Computed values

As3CsO6Zn in R3, No. 146 was studied in r2SCAN+D3(BJ) (remark: doubtful: it includes the strain energy of another functional's geometry), where its E_form equals -1.40 eV/atom. ordered ZrS1.5Se0.5 in P3m1, No. 156 was studied in DFT (PBE) (remark: doubtful: it includes the strain energy of another functional's geometry), where its E_form equals -1.56 eV/atom. Li2CdSiTe4 in I-4 was studied in MACE-MPA-0 (machine-learned potential), where its E_form equals -0.55 eV/atom. Within DFT (PBE), In2GaAs3 in Cm is found to have an E_form of -0.25 eV/atom. Within PET-OMAD-S (machine-learned potential), BC2Ga2 in I4/mmm, No. 139 is found to have an E_form of 0.68 eV/atom. Within DFT (PBE), ordered Hf1.5Ti0.5CN in P4mm, No. 99 is found to have an E_form of -1.38 eV/atom. MgZn4Se3Te2 in R3m was studied in DFT (PBE) (remark: doubtful: it includes the strain energy of another functional's geometry), where its E_form equals -0.63 eV/atom. Cu5In3O4 in Pm, No. 6 was studied in TPSS (remark: doubtful: it includes the strain energy of another functional's geometry), where its E_form equals -0.35 eV/atom. Within DFT-LDA, GaLuO3 in P6_3/mmc, No. 194 is found to have an E_form of -3.02 eV/atom. Within PET-OMAD-S (machine-learned potential), N4Si2Zr in R3m, No. 160 is found to have an E_form of -1.05 eV/atom. Within optB88-vdW, Ag2CdO4Sn in P4mm, No. 99 (remark: doubtful: it includes the strain energy of another functional's geometry) is found to have an E_form of -0.61 eV/atom. CHfMo2N2 in P3m1, No. 156 was studied in DFT (PBE) (remark: doubtful: it includes the strain energy of another functional's geometry), where its E_form equals -0.50 eV/atom.